Calculated properties

Compound; Symmetry; Case; Functional; Remark; Principal ¹¹B hyperfine value (smallest in size) [MHz]; Principal ¹¹B hyperfine value (middle in size) [MHz]; Principal ¹¹B hyperfine value (largest in size) [MHz]; Core-polarization part of the isotropic ¹¹B hyperfine coupling [MHz]
h-BN; P63/mmc; C on N's site next to Mg on B's site, at the measured lattice, charge +1, spin 1/2, about Cs symmetry, nucleus: B with 3 N at 1.44 Å, 1.44 Å from the atom with the most spin, mean of 2 alike; hybrid DFT (HSE06); in a test radical the isotropic part was over 25% off the all-electron value; 0.99; -11.3; -13.6; -0.10